Simulation summary

According to OFR2, Sr4Ag4AsPBi2 (P3m1, #156) (superlattice with 1/1 periodicity) has a reflectance R at λ = 589 nm of 49.98 %, a real refractive index (589 nm) of 5.063, an extinction coefficient k at 589 nm of 1.932, a real refractive index (193 nm) of 1.409 and an extinction coefficient k at 193 nm of 1.792.
At the PBEsol+DMFT level, beta-dichromium nitride shows a largest paramagnetic-state d-shell local moment at long times of 0.456 Bohr magnetons, a maximum short-time (τ = 0) d-shell moment of 2.056 Bohr magnetons and a ratio of the quasiparticle effective mass to the band mass of 1.527.